DFT results

When nitrogen-site sulfur in β-trisilicon tetranitride (charge -2, spin 1/2, on the N site with 3 Si at a mean 1.74 Å, about C1 symmetry, nucleus: N with 3 Si at 1.71 to 1.80 Å, 1.8 Å from the atom with the most spin) is calculated with PBEsol on HSE06 geometries (remark: this charge is never the stable one), the a_iso(¹⁴N) is 39.7 MHz, the nitrogen-14 anisotropic hyperfine parameter (A∥ − a)/2 is 2.78 MHz, the quadrupolar coupling constant CQ for nitrogen-14 is -2.22 MHz and the spin-up minus spin-down electron count in the atom's Voronoi cell is 0.070 electrons.

We ran DFT-HSE06 on a missing nitrogen atom paired with a missing gallium atom in α-gallium mononitride (charge -1, spin 1/2, about C1 symmetry, nucleus: N with 4 Ga at 1.95 to 1.96 Å, 2.98 Å from the atom with the most spin) and found that its a_iso(¹⁴N) is 4.80 MHz, its nitrogen-14 anisotropic hyperfine parameter (A∥ − a)/2 is 2.08 MHz, its quadrupolar coupling constant CQ for nitrogen-14 is -0.09 MHz, its spin-up minus spin-down electron count in the atom's Voronoi cell is 0.036 electrons, its Ns↑ − Ns↓ in the atom's PAW sphere is 0.002 electrons and its spin-up minus spin-down p occupation in the atom's PAW sphere is 0.026 electrons.